Computed values

BaCa8As2P4 (P1) by r2SCAN meta-GGA (remark: doubtful) -> electron effective mass m* 0.77 m₀
GeBi4STe6 (P-3m1, no. 164) by HISS+SOC (remark: doubtful: the gap is so narrow that the bands may be crossed or inverted) -> calculated E_gap 0.1 eV
Pb2SrF6 (Immm, no. 71) by r2SCAN meta-GGA -> cell volume per atom 17 Å³/atom
Zn5Be2S4Se3 (R3m, no. 160) by DFT (PBEsol) -> elastic-constant Debye temperature T_D 352.1 K
Ru2Zn3Y (Cmmm, no. 65) by HSE06 hybrid DFT -> cell volume per atom 17 Å³/atom
LiBrF2 (R-3m, no. 166) by r2SCAN meta-GGA -> ΔH_f -1.8 eV per atom
MoSc2C2 (C2/c, no. 15) by DFT (PBEsol) -> electron-phonon resistivity at 300 K 37 μΩ·cm
Cd4S2SeTe (R3m, no. 160), uniaxial [1-100] strain of +1.5% by DFT (PBEsol) -> calculated E_gap 0.0 eV
RbIn4I5 (I4/m) by DFT-LDA -> calculated minimum direct band gap 1.230 eV
Cu3SbTe4 (C2/m, no. 12) by HSE12 -> calculated E_gap 0.0 eV
AgRhMg4 (P4/mmm, no. 123), P = 4.5 GPa by HISS+SOC -> cell volume per atom 17 Å³/atom
TaBiBa2O6 (C2/m, no. 12) by r2SCAN meta-GGA -> cell length a 10.46 angstrom, lattice parameter b 6.046 angstrom, unit cell dimension c 6.110 angstrom, mass per unit volume 8.008 g/cm3, mean NN distance 2.171 angstrom, angle β between the conventional lattice vectors a and c 125.3 °
orthorhombic lanthanum lutetium oxide, +2% biaxial strain parallel to (001), zero out-of-plane strain by PET-MAD-S 1.6 (machine-learned potential) -> ΔE vs. the undeformed cell 10.50 meV per atom, average in-plane stress (σ_xx + σ_yy)/2 (tensile > 0) 5.572 GPa
MoTaGe2Si2 (C2/m, no. 12) by r2SCAN meta-GGA -> electron-phonon mass enhancement parameter λ 0.261, average distance an electron travels between collisions at room temperature 10.51 nm
Co3VTe4 (P-43m, no. 215) by DFT-LDA -> cell volume per atom 21 Å³/atom
SnSiC (P-3m1, no. 164) by HSE06 hybrid DFT (remark: without LO-TO splitting) -> ω_max(Γ) 890 cm⁻¹
AlGa3In3Sb7 (R3m, no. 160) by BEEF-vdW (remark: doubtful: it includes the strain energy of another functional's geometry) -> ΔH_f -0.1 eV per atom
w-boron nitride (P6_3mc, no. 186), ε = -4.5% along [11-20], all other strain components zero by non-SCC DFTB (tight binding) -> ΔE vs. the undeformed cell 32.05 meV per atom, applied uniaxial stress (σ > 0 for tension) -38.52 GPa
Mg2Si2PSb3 (C2) by r2SCAN meta-GGA -> ΔH_f -0.2 eV per atom
ZnLiZrSc (P4mm, no. 99) by MACE-MPA-0 (machine-learned potential) (remark: doubtful: it relaxed to a cell whose proportions differ from the given one's by over 8%) -> ΔH_f 0.0 eV per atom
Zn2Au2LuMg (P-3m1, no. 164) by PET-OMat-S (machine-learned potential) -> ΔH_f -0.6 eV per atom
B7NAs6 (R3, no. 146) by PET-OMat-S+D3(BJ) (machine-learned potential) -> cell volume per atom 12 Å³/atom
Ru2Mo3Cr (R-3m, no. 166), ε_biax = -2.4% in the (11-20) plane by HISS -> cell volume per atom 14 Å³/atom
α-N (Pa-3) by rev-vdW-DF2 (remark: doubtful: the result may have an error that comes from the set-up or the analysis) -> lowest ω_opt(Γ) (< 0 if imaginary) -87.86 cm⁻¹